First-principles data

Crystal; Case; Functional; Remark; Result
the aqueous cleavage of the Ge-O bond of GeF3-OSiH3 (a cluster model of SiGe's oxide) by water; 3 further explicit waters, in pure water, associative path; r2SCAN-D4/SMD//B3LYP-D4; "this method missed its lab check; the change with temperature is unreliable"; "log10 of the pseudo-first-order Eyring rate constant per bond in s⁻¹ at 80 °C in pure water 5.7; log10 of the pseudo-first-order Eyring rate constant per bond in s⁻¹ at 160 °C in pure water 7.0"
HF2⁻ attack on a Si(OSiH3)2F-OSiH3 cluster representing SiO2 with Si–O bond rupture in aqueous medium; 3 added explicit waters, c(etchant) = 1 mol/L, along the associative path; r2SCAN-D4/SMD//B3LYP-D4; "this method missed its lab check; the change with temperature is unreliable; B3LYP-D4 and ωB97M-V disagree, so the saddle may be misplaced"; base-10 logarithm of the per-bond Eyring rate in s⁻¹ at 80 °C and an etchant concentration of 1 mol L⁻¹ 5.4
the aqueous cleavage of the Si-O bond of SiH3-OSiH3 (a cluster model of hydrogen silsesquioxane) by H3PO4; 3 further explicit waters, etchant at 1 mol/L, direct path with no adduct; ωB97M-V/C-PCM//B3LYP-D4; "this method missed its lab check; the change with temperature is unreliable; a lower path may exist"; "base-10 logarithm of the per-bond Eyring rate in s⁻¹ at 80 °C and an etchant concentration of 1 mol L⁻¹ 1.2; base-10 logarithm of the per-bond Eyring rate in s⁻¹ at 160 °C and an etchant concentration of 1 mol L⁻¹ 1.6"
aqueous cleavage of the Si-O bond of Si(OH)3-OSi(OH)3 (a cluster model of SiO2) by water (helped by acetic acid); 3 added explicit waters, c(etchant) = 1 mol/L, along the associative path; ωB97M-V/C-PCM//B3LYP-D4; "this method missed its lab check; the change with temperature is unreliable"; base-10 logarithm of the per-bond Eyring rate in s⁻¹ at 80 °C and an etchant concentration of 1 mol L⁻¹ -2.5
the aqueous cleavage of the Ge-Ge bond of GeF3-GeH3 (a cluster model of germanium) by HF2⁻; 3 further explicit waters, etchant at 1 mol/L, associative path; r2SCAN-D4/SMD//B3LYP-D4; "this method missed its lab check; the change with temperature is unreliable; B3LYP-D4 and ωB97M-V disagree, so the saddle may be misplaced; ωB97M-V's barriers for Ge and SiGe are far above those from measured etch rates"; base-10 logarithm of the per-bond Eyring rate in s⁻¹ at 80 °C and an etchant concentration of 1 mol L⁻¹ -4.6
breaking of the Si-O bond in a cluster model of SiO2, Si(OH)3-OSi(OH)3, on reaction with F⁻ in the aqueous phase; no further explicit waters, etchant at 1 mol/L, associative path; r2SCAN-D4/SMD//B3LYP-D4; "this method missed its lab check; the change with temperature is unreliable; with so few waters the separated reactants lie too high, so the etchant seems too reactive"; base-10 logarithm of the per-bond Eyring rate in s⁻¹ at 80 °C and an etchant concentration of 1 mol L⁻¹ 6.3
Si–O bond cleavage by HF in the low-k organosilicate cluster model Si(OSiH3)2(CH3)-OSiH3 in aqueous solution; 3 added explicit waters, c(etchant) = 1 mol/L, along the associative path; LC-ωPBE-D3(BJ)/SMD//B3LYP-D4; "this method missed its lab check; the change with temperature is unreliable"; base-10 logarithm of the per-bond Eyring rate in s⁻¹ at 80 °C and an etchant concentration of 1 mol L⁻¹ 0.2
Ge-Sn bond oxidation in an aqueous medium with HO2⁻ as the oxidant (GeSn represented by a Ge(OH)3-SnH3 cluster); extra explicit H2O: 3, etchant: 1 mol/L, reaction type: multistep oxidation; ωB97M-V/C-PCM//B3LYP-D4; "this method missed its lab check; the change with temperature is unreliable"; base-10 logarithm of the per-bond Eyring rate in s⁻¹ at 80 °C and an etchant concentration of 1 mol L⁻¹ 5.1
aqueous cleavage of the Si-N bond of Si(NH2)2(OH)-NHSiH3 (a cluster model of silicon nitride) by HO2⁻ (keeping its O-O bond); 3 added explicit waters, c(etchant) = 1 mol/L, along the associative path; LC-ωPBE-D3(BJ)/SMD//B3LYP-D4; "this method missed its lab check; the change with temperature is unreliable; ωB97M-V's Si-N barriers are far below those from measured etch rates"; base-10 logarithm of the per-bond Eyring rate in s⁻¹ at 80 °C and an etchant concentration of 1 mol L⁻¹ 4.2
aqueous oxidation of the Si-Si bond of SiH(OH)-SiH2 in the ring SiH(OH)(SiH2)4 (a cluster model of amorphous silicon) by HO2⁻; extra explicit H2O: 3, etchant: 1 mol/L, reaction type: multistep oxidation; LC-ωPBE-D3(BJ)/SMD//B3LYP-D4; "this method missed its lab check; the change with temperature is unreliable"; base-10 logarithm of the per-bond Eyring rate in s⁻¹ at 80 °C and an etchant concentration of 1 mol L⁻¹ 6.7
aqueous cleavage of the Si-Si bond of SiH-Si under the dimer of a nine-atom cage cut from Si(100) and capped with H (a cluster model of silicon) by HF; 1 M etchant, +3 explicit H2O, direct reaction, no adduct formed; LC-ωPBE-D3(BJ)/SMD//B3LYP-D4; "this method missed its lab check; the change with temperature is unreliable; rough, as its top isn't a saddle"; base-10 logarithm of the per-bond Eyring rate in s⁻¹ at 80 °C and an etchant concentration of 1 mol L⁻¹ -8.5
the aqueous cleavage of the Ge-H bond of Ge(GeH3)2(SiH3)-H (a cluster model of SiGe) by F⁻; 3 further explicit waters, etchant at 1 mol/L, direct path with no adduct; PBE0-D3(BJ)/SMD//B3LYP-D4; "this method missed its lab check; the change with temperature is unreliable; ωB97M-V's barriers for Ge and SiGe are far above those from measured etch rates"; base-10 logarithm of the per-bond Eyring rate in s⁻¹ at 80 °C and an etchant concentration of 1 mol L⁻¹ -13.5
oxidative attack of CH3C(O)OOH on the Si–H bond of the SiGe model cluster SiH(GeH3)2-H in aqueous solution; 3 extra explicit waters, c(etchant) = 1 mol/L, oxidation in one step; PBE0-D3(BJ)/SMD//B3LYP-D4; "this method missed its lab check; the change with temperature is unreliable; B3LYP-D4 and ωB97M-V disagree, so the saddle may be misplaced"; base-10 logarithm of the per-bond Eyring rate in s⁻¹ at 80 °C and an etchant concentration of 1 mol L⁻¹ -5.2
Ge–O bond scission by H3PO4 in water for GeH2(GeH3)–OH (a cluster model of Ge); 3 added explicit waters, c(etchant) = 1 mol/L, along the associative path; PBE0-D3(BJ)/SMD//B3LYP-D4; "this method missed its lab check; the change with temperature is unreliable"; "base-10 logarithm of the per-bond Eyring rate in s⁻¹ at 80 °C and an etchant concentration of 1 mol L⁻¹ 4.5; base-10 logarithm of the per-bond Eyring rate in s⁻¹ at 160 °C and an etchant concentration of 1 mol L⁻¹ 4.3"
aqueous cleavage of the Si-H bond of Si(OSiH3)3-H (a cluster model of silicon's native oxide) by water (helped by H3PO4); 3 added explicit waters, c(etchant) = 1 mol/L, along the associative path; ωB97M-V/C-PCM//B3LYP-D4; "this method missed its lab check; the change with temperature is unreliable"; "base-10 logarithm of the per-bond Eyring rate in s⁻¹ at 80 °C and an etchant concentration of 1 mol L⁻¹ -5.6; base-10 logarithm of the per-bond Eyring rate in s⁻¹ at 160 °C and an etchant concentration of 1 mol L⁻¹ -4.2"
aqueous cleavage of the Si-O bond of Si(C3H7)(OH)2-OSiH3 (a cluster model of a low-k film or a silane's monolayer) by water; neat H₂O, associative path, 3 added explicit H₂O; PBE0-D3(BJ)/SMD//B3LYP-D4; "this method missed its lab check; the change with temperature is unreliable"; "log10 of the pseudo-first-order Eyring rate constant per bond in s⁻¹ at 80 °C in pure water -5.1; log10 of the pseudo-first-order Eyring rate constant per bond in s⁻¹ at 160 °C in pure water -3.6"